Within r2SCAN+SOC, La6N4SeS in C2/m (remark: doubtful: it includes the strain energy of another functional's geometry) is found to have an energy of mixing from La3N2S and La3N2Se in the P-3m1 structure of 3.532 meV/atom.